## Cl-covered α-cristobalite SiO2(101) (Cl coverage 4.9 nm⁻²), reaction Cl* + aniline → NHPh* + HCl, 1.63 nm² cell, gas at 10 Pa
transition-state theory on HSE06-D3(BJ)//r2SCAN+rVV10 results
remark: r2SCAN+rVV10 missed its lab check on sticking probabilities
Arrhenius activation energy of the reaction from the adsorbed state at 250 °C: 1.10 eV
log k (base 10, k in s⁻¹) for the surface reaction from the adsorbed state at 250 °C: 0.3
decadic logarithm of the reverse reaction rate constant, k in s⁻¹, at 250 °C: 2.0
log10 of the reactive sticking coefficient at 250 °C: -12.5